DFT results

Q: What does PBEsol give for KIBr [C2/m]?
A: The mean shortest distance from I to any other atom is 3.132 Å.

Q: What does HSE06 give for Br₂Cs₂F₂I₂Ru [No. 69]?
A: The mean shortest distance from I to any other atom is 2.715 Å.

Task: estimate the r2SCAN result for BrClGeI₂Rb₂ [No. 71].
Answer: mean shortest distance from I to any other atom 3.019 Å

Task: estimate the r²SCAN+rVV10 result for I₄O₃W₂ [No. 12].
Answer: mean shortest distance from I to any other atom 2.758 Å

Task: estimate the r2SCAN result for CsHgBrICl [P21/m].
Answer: mean shortest distance from I to any other atom 2.760 Å and mean shortest distance from Cl to any other atom 2.492 Å